DFT results

Calculations on NbZr$_{2}$HfN$_{4}$ [I4/mmm] with PBEsol yield a ΔH$_{f}$ of -1.73 eV atom⁻¹.
Calculations on Pt$_{3}$SSe$_{5}$ [P3m1] with rev-vdW-DF2 yield a ΔH$_{f}$ of -0.38 eV atom⁻¹.
With r²SCAN, we obtain for NbZr2 [P6/mmm] a ΔH$_{f}$ of 0.17 eV atom⁻¹.
Calculations on Zn$_{2}$CdMg$_{2}$Te$_{5}$ [R3m] with PET-MAD-S 1.6 (machine-learned potential) yield a ΔH$_{f}$ of -0.77 eV atom⁻¹.